Simulation summary

tetragonal ordered MgSe₀.₅S₀.₅ in P4̄m2, tetragonal was studied in LDA (remark: doubtful: it includes the strain energy of another functional's geometry), where its E_mix (ref. MgSe and MgS, both F4̄3m) equals 6.452 meV/atom.